First-principles data

According to HSE06@PBE, HfSnO4 [P2/c] has a calculated minimum direct band gap of 4.891 eV.